{"formula": "MgLa2GeO6", "sg": "R-3", "case": "Re substituting for Ge, 1 in 4", "xc": "B3LYP", "calculated largest energy gap near the Fermi level [eV]": 3.167, "calculated HOMO-LUMO gap [eV]": 3.167, "total spin moment per cell [μB]": 3}
{"formula": "Hf₃RhAu₂Al₃", "sg": "P6̄2m, #189", "case": "(101̄0) slab, 17.3-Å-thick slab", "xc": "DFT-PBEsol", "density of states N(E) averaged over approximately EF ± 0.2 eV [states/eV per atom]": 0.523}
{"formula": "MgRh₂PtB", "sg": "P4/mmm, #123", "case": "phosphorus atom occupying a boron lattice site, 1 in every 8 substituted", "xc": "DFT-HSE06", "density of states N(E) averaged over approximately EF ± 0.4 eV [states/eV per atom]": 0.453}
{"formula": "Sr₂MgAg", "sg": "Fm3̄m, #225", "case": "barium atom occupying a strontium lattice site, 1 in every 16 substituted", "xc": "DFT-HSE06", "density of states N(E) averaged over approximately EF ± 0.4 eV [states/eV per atom]": 0.717}